## NaCu3TiSe4 in P-43m, temperature: 600, doping: 21
r2SCAN's bands with HSE06's correction to the gap (with spin-orbit coupling) results
calculated band gap with spin-orbit coupling, negative for an overlap: 2.37 eV

## hexagonal AlAgO$_2$ in P6$_3$/mmc
r²SCAN results
energy of formation: -2.2 eV per atom

## NiSe6Br2 in P-1
r2SCAN+rVV10 results
calculated band gap: 0.8 eV

## cubic Zn$_3$Ni in Fm$\bar{3}$m
r²SCAN results
energy of formation: -0.1 eV per atom